Calculated properties

Compound	Space group	System	Theory	Harmonic mean of the directional hole effective masses [m_e]
WMoS2Se2	#6	-1.5% (001) biaxial strain	DFT-LDA	0.858
gallium aluminum arsenide (GaAl5As6)	#25	uniaxial [010] strain of +2%, laterally clamped	DFT-LDA	0.191